monoclinic GeNiPtSi in Pm, No. 6 | r2SCAN+rVV10 | N(E) within ~0.4 eV of EF 0.307 states/eV per atom
δ′-NTi₂, O atom occupying a N lattice site, on 1 of 10 sublattice sites | DFT-r2SCAN | N(E) within ~0.4 eV of EF 0.468 states/eV per atom
orthorhombic FePt₃ in Pmmm, No. 47 | DFT-r2SCAN | N(E) within ~0.4 eV of EF 0.816 states/eV per atom | DOS spin polarization near EF -18.29 % | largest atomic spin magnetic moment 3.450 μ_B [measured: FePt3 (Pm-3m): ordered moment = 3.3 μB (for Fe)]
tetragonal CrO₄W in P4̄2₁m, No. 113, neutral W vacancy, simulation box of 24 atoms | DFT-PBEsol (remark: doubtful: the average over energy may be far from the value at the Fermi level itself, and can even change the other way) | N(E) within ~0.4 eV of EF 0.258 states/eV per atom | DOS spin polarization near EF -44.43 %
TaSe2 in P63/mmc | optB88-vdW (remark: doubtful) | N(E) within ~0.4 eV of EF 0.659 states/eV per atom
trigonal Al₂C₂Hf₃W in P3m1, No. 156 | r2SCAN+rVV10 | N(E) within ~0.4 eV of EF 0.327 states/eV per atom
Nb in Im-3m, Hf substituting for Nb, 1 in 32 | DFT-PBE | N(E) within ~0.4 eV of EF 1.395 states/eV per atom
Ru2Al3 in I4/mmm, neutral Al vacancy (next to 9 Al and 5 Ru), 45-atom cell | DFT-r2SCAN | N(E) within ~0.4 eV of EF 0.340 states/eV per atom
B2 RuSi, neutral C interstitial, simulation box of 32 atoms | WC (remark: doubtful) | N(E) within ~0.4 eV of EF 0.279 states/eV per atom
triclinic AlCu in P1̄, No. 2, Zn atom occupying an Al lattice site (next to 5 Al and 6 Cu), on 1 of 15 sublattice sites | DFT-PBE | N(E) within ~0.4 eV of EF 0.203 states/eV per atom
hexagonal C₂SiW in P6₃mc, No. 186, P atom occupying a C lattice site (4-fold site), on 1 of 16 sublattice sites | DFT-PBE (remark: doubtful: the average over energy may be far from the value at the Fermi level itself, and can even change the other way) | N(E) within ~0.4 eV of EF 0.388 states/eV per atom
orthorhombic Al₇Ga in Cmmm, No. 65, neutral Al vacancy (next to 11 Al and 1 Ga), simulation box of 32 atoms | DFT-PBEsol | N(E) within ~0.4 eV of EF 0.407 states/eV per atom
hexagonal HfN₂W in P6̄m2, No. 187 | WC | N(E) within ~0.4 eV of EF 0.314 states/eV per atom
trigonal C₆NbSi₅ in P3m1, No. 156 | GFN1-xTB (tight binding) | N(E) within ~0.4 eV of EF 0.271 states/eV per atom
trigonal MoS₃SeTa in P3m1, No. 156, neutral S vacancy (site 2 of 3), simulation box of 24 atoms | optB88-vdW | N(E) within ~0.4 eV of EF 0.426 states/eV per atom
hexagonal NbTe₄W in P6̄m2, No. 187, neutral antisite W on the Nb sublattice, simulation box of 24 atoms | DFT-r2SCAN (remark: doubtful) | N(E) within ~0.4 eV of EF 0.307 states/eV per atom